Calculated properties

Within optPBE-vdW, a Zr-for-La substitution in Na2LaBiTe4 (P2/m, No. 10) (on 1 of 4 sublattice sites) (remark: doubtful: the moment doesn't fit the electron count, so bands are partly filled on this k-mesh) is found to have a net spin moment of the cell of 0.787 μB and a largest spin moment on one atom of 0.432 μB. The neutral Te vacancy (site 1 of 2) in CsCrTe2 (R3m, No. 160) (28-site supercell) was studied in MVS, where its net spin moment of the cell equals 23 μB and its largest spin moment on one atom equals 3.781 μB.